Computed values

According to r2SCAN+rVV10, Cl2 on beta-Si3N4 (0001) having 6.0 NH2/nm² plus 6.0 NH/nm² (intact molecule, surface coverage 0.67 nm^-2) has a shortest bond from adsorbate Cl to surface N of 2.21 Å, a min. d(H···Cl), H-bond with surface N-H as the donor of 2.42 Å and a largest change in Cl-Cl bond length on adsorption of 0.215 Å.

According to transition-state theory on RPBE//r2SCAN+rVV10, the etch step (*Si)GeF3 + HF(g) + H2O(g) → *SiH + GeF4(g) + H2O(g) (HF breaking the last Ge-Si back bond, with H2O as the proton's relay) on Si(111) whose top-layer Si atoms each carry one H (A = 1.15 nm² per surface cell) (remark: r2SCAN+rVV10 missed its lab check on barriers) has a log10 of the kinetic constant in s⁻¹ for the adsorbed molecule passing over the barrier at 25 °C of -25.7 and a log10 of the kinetic constant in s⁻¹ for the adsorbed molecule passing over the barrier at 250 °C of -9.9.

According to transition-state theory on optB88-vdW//r2SCAN+rVV10, the reaction Ru(dmbd)(CO)3 → Ru(dmbd)(CO)2* + CO* (Ru(dmbd)(CO)3 = tricarbonyl(2,3-dimethylbutadiene)ruthenium) at a full inhibitor layer of trimethoxy(propyl)silane (bound by Si(nPr)(OMe)3 → SiC6H15O3* + ½ H2; 1.9 per nm²), less one molecule per cell, on clean ruthenium (0001) surface (surface cell area 1.57 nm², p = 10 Pa) (remark: not checked against measurements; from a constrained structure, not a true saddle; with estimated vibrations) has a decadic logarithm of the reverse reaction rate constant, k in s⁻¹, at 250 °C of 11.2 and a log10 of the reaction probability at 250 °C of 0.0.

At the binary-encounter-Bethe (BEB) theory on Hartree-Fock orbitals with an ωB97M-V threshold level, gaseous NbBr2 (name: niobium dibromide) (remark: not checked against measurements; Hartree-Fock's electronic state may differ from DFT's) shows an electron-impact total ionization cross section (TICS) at 10 eV of 0.216 Å², an electron-impact total ionization cross section (TICS) at 12 eV of 0.712 Å², an electron-impact total ionization cross section (TICS) at 15 eV of 3.11 Å², an electron-impact total ionization cross section (TICS) at 20 eV of 6.48 Å², an electron-impact total ionization cross section (TICS) at 30 eV of 10.2 Å² and an electron-impact total ionization cross section (TICS) at 50 eV of 12.5 Å².